According to r2SCAN+rVV10//rev-vdW-DF2, the bond scission of adsorbed CH₃O that gives HCHO* and H* on rhodium (100) (remark: not checked against measurements) has a reaction energy for separately adsorbed reactants and products of -0.49 eV.

According to rev-vdW-DF2, the reaction SiH2Cl2* → SiHCl2* + H* on Co/Si-terminated CoSi(100) precovered with 1.3 iPr-amd per nm² (1.56 nm² cell, iPr-amd: N,N'-diisopropylacetamidinate) (remark: not checked against measurements; it may split as it lands) has a reaction energy for separately adsorbed reactants and products of -0.23 eV.

According to PBE0-D3(BJ) on r2SCAN+rVV10 geometries, the reaction P-O + H2S → P-SH + H-O of one molecule with one P-O bond in phosphorus-doped oxide (PSG) with 1 P per 8 Si (Si₃₂P₄O₇₄ cell) (P–O scission at a site chosen as representative, 1.56 Å bond, target P bound to 4 O, leaving-group O shared by 1 P and 1 Si with a bridging angle of 153°) (remark: the same calculation in r2SCAN+rVV10 missed its lab check on reaction energies; the glass is a bond-switching model) has a reaction energy ΔE referenced to the isolated molecule and the bare glass, negative if favorable of 0.71 eV.

At the r2SCAN+rVV10//rev-vdW-DF2 level, the reaction Zr(C2H4)CpCl2* → ZrCpCl2* + C2H4* on Al-terminated D023-ZrAl3(110) (remark: this method puts whole depositions too far uphill) shows a reaction energy for separately adsorbed reactants and products of -0.33 eV.

According to r2SCAN+rVV10//rev-vdW-DF2, CH₃CCHC(CH₂)O* → CH₂CCHC(CH₂)O* + H* on the Ni/Si-terminated NiSi(010) surface (lattice parameters b < a < c) (remark: not checked against measurements) has a reaction energy for separately adsorbed reactants and products of -0.01 eV.

At the HSE06-D3(BJ)//r2SCAN+rVV10 with a ωB97M-V cluster correction level, the reaction O-H* + Zr(NMe2)4 → O-Zr(NMe2)3* + HNMe2 (first ligand exchange) on OH-functionalized Si(100)-(2×1) with one OH/H pair on each dimer, identically oriented throughout the row (calculated in a cell of 1.18 square nanometers) (remark: not checked against measurements; other bonds change too) shows a ΔE from infinitely separated reactants to infinitely separated products of -1.75 eV, a ΔE (separated reactants → adsorbed products, before desorption) of -2.98 eV and a desorption energy of the gaseous byproduct of 1.24 eV.

According to RPBE//rev-vdW-DF2, the dissociation of Ni(CH₃CH(CH₃)NCHCHNC(CH₃)CH₃)* into Ni* and CH₃CH(CH₃)NCHCHNC(CH₃)CH₃* on Al-terminated Ni₂Al₃(101̄1) (remark: this method puts whole depositions too far uphill) has a reaction energy for separately adsorbed reactants and products of -0.54 eV.

At the rev-vdW-DF2 level, the reaction AlH2(iPr-amd)* → AlH2* + iPr-amd* on Al-terminated NiAl(100) (iPr-amd: N,N'-diisopropylacetamidinate) (remark: this method puts whole depositions too far uphill) shows a reaction energy for separately adsorbed reactants and products of -0.21 eV.

According to HSE06-D3(BJ)//r2SCAN+rVV10, the reaction Ge2H5* → GeH2* + GeH3* (decomposition of an adsorbed fragment; the group's GeH3 moves to a surface Si atom that is three or more bonds from its site, and its Ge atom bonds to a surface Ge atom that is two bonds from its site) at the two atoms of one dimer (Si-Ge2H5 and Si-H) on otherwise clean pseudomorphic Si₀.₅Ge₀.₅(001)-2×1 on Si (−2.0% in-plane strain) (cell cross-section 2.36 nm² parallel to the surface) (remark: not checked against measurements; a bare dimer is flat rather than buckled in some state; a state with two lone dangling bonds may have a lower, spin-polarized form; its electronic state is in doubt; one random arrangement of the alloy; other bonds change too; the surface rearranged as it relaxed) has a reaction energy ΔE of 0.12 eV.

At the r2SCAN+rVV10//rev-vdW-DF2 level, the reaction TiCpCl2* → TiCl2* + (Cp)* on Si/Ti-terminated C54-TiSi2(131) (axes a < b < c) (remark: this method puts whole depositions too far uphill) shows a reaction energy for separately adsorbed reactants and products of -0.16 eV.

At the PBE0-D3(BJ) on r2SCAN+rVV10 geometries level, the reaction Si-C + HCl → Si-Cl + H-C of one molecule with one Si-C bond in hydrogenated amorphous silicon carbide (SiC:H) with 42% H (modelled as Si40C44H60) (lowest found in a search over such bonds) (remark: the same calculation in r2SCAN+rVV10 missed its lab check on reaction energies; the glass is a bond-switching model) shows a reaction energy ΔE referenced to the isolated molecule and the bare glass, negative if favorable of -1.68 eV.

According to r2SCAN+rVV10//rev-vdW-DF2, the reaction Al(acac)I* → Al(acac)* + I* on Al/Cu-terminated η2-CuAl(001) (axes b < c < a) (acac: acetylacetonate) (remark: this method puts whole depositions too far uphill) has a reaction energy for separately adsorbed reactants and products of 0.60 eV.

At the RPBE//rev-vdW-DF2 level, the reaction cyclo[C(C(CH)(CH3))CHCHC(CH3)(O)CHCH]* → cyclo[C(C(CH)(CH3))CCHC(CH3)(O)CHCH]* + H* on Ru(10-11) (remark: not checked against measurements) shows a reaction energy for separately adsorbed reactants and products of -0.39 eV.

According to r2SCAN+rVV10, the reaction Si-C + H2S → Si-SH + H-C of one molecule with one Si-C bond in a-SiOCN (11 at.% H, Si₄₀O₄₀N₁₈C₁₀H₁₄ supercell) (a 1.98-Å bond chosen so that both the transition state and the product are low in energy, with 2 O, 1 N and 1 C on the attacked Si and 2 H and 2 Si on the leaving C at 97°, 109° and 140° to the bond) (remark: this method missed its lab check on reaction energies; the glass is a bond-switching model; includes a lasting rearrangement of the glass) has a reaction energy ΔE referenced to the isolated molecule and the bare glass, negative if favorable of -2.49 eV.

According to RPBE//r2SCAN+rVV10, the etch step *TaO + *F → TaOF(g) (the Ta is an adatom, and takes F from the terrace) on Ta(110) bearing 3.3 terrace F per nm² (simulation cell with a 1.23 nm² cross-section parallel to the surface) (remark: not checked against measurements) has a ΔEr for forming the separated products of 3.73 eV, a reaction energy to the adsorbed products, before desorption of -0.40 eV, a desorption energy of the product molecule of 4.13 eV, a ΔE_rxn with the product adsorbed in its lowest-energy form found of -1.02 eV and an energy to desorb the gaseous product from its lowest-energy adsorbed form found of 4.75 eV.

According to r2SCAN+rVV10//rev-vdW-DF2, the reaction HCOOH* → CHOH* + O* on Pt(111) (remark: not checked against measurements) has a reaction energy for separately adsorbed reactants and products of 0.54 eV.

At the RPBE//r2SCAN+rVV10 level, the reaction O-Ga(NMe2)2* + H2O → O-Ga(NMe2)(OH)* + HNMe2 (co-reactant's ligand exchange; following O-H* + Ga(NMe2)3 → O-Ga(NMe2)2* + HNMe2; the grafted Ga is bonded to one O and one OH of the surface) on hydroxylated β-Ga2O3(010), with 5.8 terminal OH and 5.8 bridging OH per nm² (1.37 nm² cell) (remark: not checked against measurements; other bonds change too) shows a reaction energy after desorption of the gaseous product, relative to the separated reactants of -0.74 eV and a desorption energy E_des (gaseous product) of -0.62 eV.

According to HSE06-D3(BJ)//r2SCAN+rVV10 with a CCSD(T) cluster correction, the etch step (*O)2(*S)SiF + HF(g) + NH3(g) → (*O)2SiF2 + *SH + NH3(g) (HF breaking the Si-S back bond, with NH3 as the proton's relay; S in place of one of the site's O neighbours) on α-cristobalite SiO2(101) with 4.9 single silanols per nm² (1.63 nm² cell) (remark: not checked against measurements) has a relative energy of the separated products (separated reactants = 0) of -0.13 eV, an energy of the adsorbed products relative to the separated reactants of -0.84 eV and a desorption energy E_des of the volatile product of 0.72 eV.

According to HSE06-D3(BJ)//r2SCAN+rVV10, the reaction N-H* + N-Sn(NMe2)3* → (N)2Sn(NMe2)2* + HNMe2 (later ligand exchange; following N-H* + Sn(NMe2)4 → N-Sn(NMe2)3* + HNMe2; the grafted Sn is bonded to one NH of the surface) on (0001) surface of β-Si₃N₄ covered with NH₂ (6.0 nm⁻²) and NH (6.0 nm⁻²) (calculated in a cell of 1.50 square nanometers) (remark: not checked against measurements; may be largely strain) has an E(separated products) − E(initial state) of 0.56 eV, a reaction energy to the adsorbed products, before desorption of 0.25 eV and a desorption energy of the gaseous byproduct of 0.31 eV.

At the r2SCAN+rVV10 level, the reaction S-S + HCl → S-Cl + H-S of one molecule with one S-S bond in a-GeS₂ (at one 2.06 Å bond picked for a low transition state, with the attacked S bonded to 1 S and 1 Ge, and the leaving S to 2 S at an angle of 107° to the bond) (remark: this method missed its lab check on reaction energies; a learned potential made the glass) shows a reaction energy ΔE referenced to the isolated molecule and the bare glass, negative if favorable of 0.95 eV.

According to rev-vdW-DF2 on r2SCAN+rVV10 geometries, the reaction Si-N + HCl → Si-Cl + H-N of one molecule with one Si-N bond in a-Si₂N₂O (one site chosen for a low TS energy: bond length 1.72 Å, Si under attack bound to 1 O and 3 N, departing N bound to 3 Si at 87° and 122° from the bond) (remark: the same calculation in r2SCAN+rVV10 missed its lab check on reaction energies; a learned potential made the glass; the attacked bond doesn't fully break) has a reaction energy ΔE referenced to the isolated molecule and the bare glass, negative if favorable of 0.13 eV.

According to PBE0-D3(BJ) on r2SCAN+rVV10 geometries, the reaction B-N + HCl → B-Cl + H-N of one molecule with one B-N bond in sp²-bonded a-BN (3 typical bonds, averaged) (remark: the same calculation in r2SCAN+rVV10 missed its lab check on reaction energies; the glass is a bond-switching model; many such bonds gave no path) has a reaction energy ΔE referenced to the isolated molecule and the bare glass, negative if favorable of 0.36 eV.

At the PBE0-D3(BJ) on r2SCAN+rVV10 geometries level, the reaction Ge-Se + H2O → Ge-OH + H-Se of one molecule with one Ge-Se bond in a-GeSe₂ (one bond chosen as representative, 2.36 Å long, coordination 4 Se at the attacked Ge and 2 Ge at the leaving Se, angle at that Se 95°) (remark: the same calculation in r2SCAN+rVV10 missed its lab check on reaction energies; a learned potential made the glass; other bonds change too) shows a reaction energy ΔE referenced to the isolated molecule and the bare glass, negative if favorable of 0.42 eV.

According to RPBE//r2SCAN+rVV10, the etch step *OH + *OH → *O + H2O(g) (H2O forming from OH and a neighbouring OH; once the site has reacted with 2 HF) on adsorbate-free rutile GeO₂(110) (computational cell spanning 1.07 nm² in the surface plane) (remark: not checked against measurements; sensitive to the slab's thickness; the initial surface may have a lower form) has a net energy change of the reaction ending in isolated products of 2.14 eV and a reaction energy to the adsorbed products, before desorption of 1.13 eV.

At the RPBE//r2SCAN+rVV10 level, the reaction OH* + MeOH → OMe* + H2O (surface group's replacement) on hydroxylated bixbyite Y2O3(111), with 3.1 bridging OH per nm² (1.94 nm² cell) (remark: not checked against measurements; the product isn't quite the equation's) shows a ΔE from infinitely separated reactants to infinitely separated products of 0.18 eV, a ΔE (separated reactants → adsorbed products, before desorption) of -0.47 eV and a desorption energy of the gaseous byproduct of 0.65 eV.

According to rev-vdW-DF2//r2SCAN+rVV10, the reaction Si2H6(g) → SiH3* + SiH3* (dissociative adsorption; SiH3 goes to the Ga adatom and SiH3 to the N rest atom) at an adatom and the nearest rest atom (bare Ga and bare N) on GaN(0001̄)-(2×2)-Ga_ad, clean surface (cell cross-section 1.05 nm² parallel to the surface) (remark: not checked against measurements) has a reaction energy relative to the separated reactants, product at the best site found of -3.30 eV.

At the PBE0-D3(BJ) on r2SCAN+rVV10 geometries level, the reaction W-O + H2 → W-H + H-O of one molecule with one W-O bond in amorphous WO3 (lowest found in a search over such bonds) (remark: the same calculation in r2SCAN+rVV10 missed its lab check on reaction energies; a learned potential made the glass; its cells are open ones, with large voids; the search is unsure in glasses with a metal; reducing the cations instead may be far more favourable; the attacked bond doesn't fully break) shows a reaction energy ΔE referenced to the isolated molecule and the bare glass, negative if favorable of -0.59 eV.

At the r2SCAN+rVV10 level, the reaction Si-O + NH3 → Si-NH2 + H-O of one molecule with one Si-O bond in a-CaMgSi₂O₆ (3 typical bonds, averaged) (remark: this method missed its lab check on reaction energies; a learned potential made the glass; the search is unsure in glasses with a metal; at some sites it includes a lasting rearrangement of the glass) shows a reaction energy ΔE referenced to the isolated molecule and the bare glass, negative if favorable of 1.04 eV.

At the RPBE//rev-vdW-DF2 level, CH₃CC* → CH₂CC* + H* on Al/Cu-terminated θ-CuAl₂(101) (remark: not checked against measurements) shows a reaction energy for separately adsorbed reactants and products of 0.22 eV.

At the RPBE//rev-vdW-DF2 level, the reaction Si₃H₈* → SiH₃SiH₂SiH₂* + H* on Ni-terminated δ-Ni₂Si(100) (axes b < a < c) precovered with 2.9 PF₃ per nm² (1.05 nm² of surface per periodic cell) (remark: not checked against measurements; the layer rearranges into a higher form than its reference, and a lower one may exist; an adsorbate has partly split; it may split as it lands) shows a reaction energy for separately adsorbed reactants and products of -0.27 eV.

According to rev-vdW-DF2//r2SCAN+rVV10, the reaction F* + H* → HF(g) (recombinative desorption) at two neighbouring top atoms (C-F and C-H) on otherwise H-covered 4H-SiC(000-1) (0.98 nm² cell) (remark: not checked against measurements) has an E(separated products) − E(initial state) of 2.93 eV, a reaction energy to the adsorbed products, before desorption of 2.48 eV and a desorption energy of the gaseous byproduct of 0.45 eV.

According to rev-vdW-DF2 on r2SCAN+rVV10 geometries, the reaction Zn-O + NH3 → Zn-NH2 + H-O of one molecule with one Zn-O bond in a-InGaZnO₄ (one representative 1.97 Å Zn–O bond, attacked Zn bonded to 5 O, leaving O bonded to 1 Ga, 1 Zn and 1 In at 99° and 126° to the bond) (remark: the same calculation in r2SCAN+rVV10 missed its lab check on reaction energies; a learned potential made the glass; other bonds change too; the search is unsure in glasses with a metal; the attacked bond doesn't fully break) has a reaction energy ΔE referenced to the isolated molecule and the bare glass, negative if favorable of 1.75 eV.